At the r2SCAN level, tetragonal Pd5AlSi (space group P4/mmm, No. 123) shows a wavelength of the reflectance dip of 740 nm and a reflectivity at the dip wavelength of 56 %.
At the r2SCAN level, Ti2Pd2Au2InAl (space group P-4m2) shows a wavelength of the reflectance dip of 600 nm and a reflectivity at the dip wavelength of 41 %.
At the r2SCAN level, HfZr5Zn6 (space group Cmmm) shows a wavelength of the reflectance dip of 420 nm and a reflectivity at the dip wavelength of 50 %.
According to r2SCAN, Rh3InC (space group Pm-3m) has a wavelength of the reflectance dip of 520 nm and a reflectivity at the dip wavelength of 48 %.
According to r2SCAN, monoclinic Cs2NaAu2 (space group C2/c, No. 15) has a wavelength of the reflectance dip of 510 nm and a reflectivity at the dip wavelength of 20 %.
According to r2SCAN, cubic AuRh2S4 (space group Fd-3m, No. 227) has a wavelength of the reflectance dip of 610 nm and a reflectivity at the dip wavelength of 40 %.
At the r2SCAN level, orthorhombic Zr2Pd3 (space group Cmcm, No. 63) shows a wavelength of the reflectance dip of 540 nm and a reflectivity at the dip wavelength of 36 %.
At the r2SCAN level, gamma-La shows a wavelength of the reflectance dip of 690 nm and a reflectivity at the dip wavelength of 65 %.